Computed values

At the r2SCAN meta-GGA level, a (100) slab of tetragonal AgAu2In (I-4m2, No. 119) (film thickness 6.1 Å) shows a specific surface energy of 0.93 J/m².

According to DFT-LDA, a (001) slab of monoclinic Au6RhZr2 (C2/m, No. 12) (film thickness 12.5 Å) has a computed bandgap energy of 0.00 eV.

According to r2SCAN meta-GGA, a Cd_i⁰ center in orthorhombic cadmium stannate (28-atom simulation cell) has a computed largest Eg near the Fermi energy of 0.637 eV and a computed gap between the highest occupied and lowest unoccupied levels of 0.000 eV.

According to HSE06 hybrid DFT, a (110) slab of orthorhombic CuO4Y2 (Cmce, No. 64) (film thickness 4.9 Å) has a computed bandgap energy of 0.00 eV.

At the HSE06 hybrid DFT level, the (010) surface of Ag2SiTe3 (Cmc21) (11.4 Å film) shows an IP of 5.51 eV.

At the r2SCAN meta-GGA level, a (11-20) slab of trigonal CoIrO6Sr (P312, No. 149) (film thickness 10.1 Å) (remark: doubtful) shows an IP of 6.19 eV.

According to PET-OMAD-S (machine-learned potential), Pd substituting for Ta in TaTe4 (C2/c) (1 in 6) has a substitution energy of 1.56 eV.

According to r²SCAN+rVV10, CuAl2-type iron digermanide has a density of states N(E) averaged over approximately EF ± 0.4 eV of 0.404 states/eV per atom, a spin polarisation of the electronic states near the Fermi level of -5.20 % and a largest atomic spin magnetic moment of 1.994 μ_B. Experiment gives FeGe2 (I4/mcm) an ordered moment of 1 μB (for Fe, 4.2 K, approximate).

According to HSE06 hybrid DFT, a (10-10) slab of hexagonal LuPtSn (P-62m, No. 189) (film thickness 19.1 Å) has a WF of 3.55 eV.

At the vdW-DF-cx level, a sheet of W2Mo3S10 (Cm) (1 layer) shows an electron affinity χ of 4.31 eV.

At the HSE06 hybrid DFT level, a (110) slab of tetragonal Mo3Ta5 (P4/mmm, No. 123) (film thickness 4.5 Å) shows a WF of 4.63 eV.

According to DFT (PBEsol), a W_Ta center (site 1 of 2) in hexagonal AsC2SnTa4 (P-6m2, No. 187) (sublattice concentration 1/16) has a substitution energy of 1.46 eV.